Within HSE06, LiBaMnO3 in No. 63 is found to have a calculated least direct gap of 3.13 eV.
Within r2SCAN, Sr2Rh3IrGe4 in No. 115 is found to have a reflectance (450 nm) of 44 %, a reflectance (550 nm) of 41 %, a reflectance (633 nm) of 45 % and a reflectance (650 nm) of 47 %.
AmCl5 in No. 2 was studied in r2SCAN+rVV10, where its sizes of spin moments (with spin-orbit coupling, Am) equals 5.60 μB and its net spin moment (with spin-orbit coupling) equals 5.85 μB per formula unit.
Zr6CuGa2 in No. 189 was studied in r2SCAN, where its nearest neighbours (Zr–Cu) equals 2.67 Å and its nearest neighbours (Zr–Ga) equals 2.92 Å.
ScMg8Pt6 in No. 148 was studied in r2SCAN, where its plasma frequency equals 4.05 eV, its rms Fermi velocity equals 5.86 ×10⁵ m/s, its resistivity times mean free path equals 18.6 ×10⁻¹⁶ Ω m², its lowest plasma frequency equals 4.01 eV, its highest plasma frequency equals 4.06 eV and its resistivity times mean free path along best axis equals 18.6 ×10⁻¹⁶ Ω m².
Pd2Tl in No. 62 was studied in r2SCAN, where its reflectance (450 nm) equals 53 %, its reflectance (550 nm) equals 57 %, its reflectance (633 nm) equals 62 % and its reflectance (650 nm) equals 63 %.
DyNi(SO4)(OH)3 in No. 62 was studied in r2SCAN+U, where its largest spin moment within a sphere without 4f moments equals 1.71 μB, its mean spin splitting in the top 1 eV of filled states equals 0.008 eV, its mean spin splitting in the bottom 1 eV of empty states equals 0.005 eV and its best other order less best altermagnet equals 0.0 meV per magnetic atom.
Within r2SCAN+rVV10, SrSnSe3 in No. 62 is found to have an electron density of states mass of 0.91 m_e, an effective density of conduction states at 300 K of 2.2e+19 per cm³, a distance to the next conduction band of 0.00 eV, a hole mass of 0.75 m_e, a hole density of states mass of 1.7 m_e and an effective density of valence states at 300 K of 5.6e+19 per cm³.
LaRh2Cu4 in No. 139 was studied in r2SCAN, where its Curie temperature equals 267 K, its mean field temperature equals 528 K, its Curie Weiss temperature equals 528 K and its magnon bandwidth equals 870 meV.
LiLaSiO4 in No. 14 was studied in r2SCAN, where its electron effective mass equals 0.91 m_e.
Within r2SCAN, LaNi2Al9 in No. 141 is found to have a nearest neighbours (Ni–Al) of 2.52 Å and a nearest neighbours (La–Al) of 3.31 Å.
Sr3CoNb2O9 in No. 12 was studied in r2SCAN+U, where its largest spin moment within a sphere equals 2.61 μB.
Within r2SCAN shifted to the HSE06 gap, KGdCuO3 in C2/m is found to have a refractive index at long wavelengths of 2.08, an electronic permittivity of 4.32, a refractive index at 589 nm of 2.19, a birefringence at long wavelengths of 0.563, a birefringence at 589 nm of 0.773 and an onset of direct absorption at 1 per μm of 3.56 eV.
Within r2SCAN, Rb2KSbF6 in No. 146 is found to have a r2SCAN gap without the coupling of 5.04 eV.
Within r2SCAN, ZrCu6Al6 in No. 71 is found to have a plasma frequency of 4.95 eV, a rms Fermi velocity of 6.20 ×10⁵ m/s, a resistivity times mean free path of 13.8 ×10⁻¹⁶ Ω m², a lowest plasma frequency of 4.54 eV, a highest plasma frequency of 5.67 eV and a resistivity times mean free path along best axis of 10.6 ×10⁻¹⁶ Ω m².
LaRu2Ge2B in No. 123 was studied in r2SCAN, where its states at the Fermi level per eV per atom of its element (La 5d) equals 0.64, its states at the Fermi level per eV per atom of its element (La 4f) equals 0.11, its states at the Fermi level per eV per atom of its element (Ru 4d) equals 0.47, its states at the Fermi level per eV per atom of its element (Ge 4s) equals 0.032, its states at the Fermi level per eV per atom of its element (Ge 4p) equals 0.23 and its states at the Fermi level per eV per atom of its element (B 2p) equals 0.23.